DFT results

Formula; Symmetry; Method; Result
Al₂ThGe₂(0001) slab; P3̄m1; r²SCAN; specific surface energy 0.68 J/m²
NiMgGeO₄; Imma; r²SCAN; E_form -2.04 eV atom⁻¹
Mo₄Zr₃Hf₃N₆S₈Br₆; P3; r²SCAN; E_form -1.53 eV atom⁻¹
V₆LuS₈; P2/c; r²SCAN; total magnetic moment per atom 0.01 Bohr magnetons per atom